Calculated properties

* H adatom on Cp-covered Ir(111) (1.2 Cp nm⁻²), slab area 1.61 × 10⁻¹⁴ cm² per cell: rev-vdW-DF2 (remark: this method missed its lab check on clean surfaces; the clean surface's cell may differ in width) change in adsorption energy from the clean surface (positive if weaker) 0.03 eV